DFT results

[PBEsol] monoclinic AuMg8Rh2 (001) surface (C2/m, #12), 18.5 Å slab: surface energy = 1.5 J m-2
[HSE06+D3(BJ)] SiGe3S4 (Cm): formation energy from the elements = -0.4 eV per atom
[r2SCAN] trigonal CoSe2Ti6 (P31m, #157), neutral cobalt-on-selenium antisite defect (Co_Se), supercell size: 27 atoms: average outward breathing displacement of the defect's nearest neighbours = -0.069 Å, max. displacement of host atoms = 0.114 Å
[r2SCAN+D3(BJ)-ATM] orthorhombic B2Rh2Sr (010) surface (Fddd, #70), 4.7 Å slab: surface energy = 1.7 J m-2
[PET-OMAD-S (machine-learned potential)] Hf3TiIn (Cmcm), (001) surface, 4.4 Å film: surface energy = 1.4 J m-2
[PET-OMat-S (machine-learned potential)] orthorhombic Ga2SnSr5 (Fmmm, #69), neutral strontium vacancy (V_Sr) (8-fold site), 32-atom cell, chemical potentials of the pure elements: ΔEf = 1.4 eV
[HSE06] tetragonal CuRhSi2Zr (I-4m2, #119) (remark: doubtful: it includes the strain energy of another functional's geometry): formation energy from the elements = -0.9 eV per atom
[PET-OMAD-S (machine-learned potential)] tetragonal Ir3MgNb2 (P4/mmm, #123) (remark: without LO-TO splitting): highest-frequency Γ mode without LO–TO splitting = 311 cm⁻¹